Crystal & Symmetry & Theory & Remark & Highest phonon wavenumber at q = 0 (without LO–TO splitting) [cm^-1] \\
\hline
SnPb4C3Ge2 & #156 & PET-MAD-S 1.6 (machine-learned potential) & without LO-TO splitting & 544 \\